crystal	method	remark	minimum energy thermochemically required for the reaction at 0 K [eV]
gas-phase dissociative electron attachment e⁻ + GaF3(SMe2) → GaF2(SMe2)⁻ (as loosely held pieces) + F	CCSD(T)//ωB97X-D3(BJ)	not checked against measurements	3.22
gas-phase ion-pair formation e⁻ + Sn(NMe2)3 → Sn(NMe2)2⁻ + NMe2⁺ (rearranged) + e⁻	r2SCAN-D4//ωB97X-D3(BJ)	not checked against measurements	6.27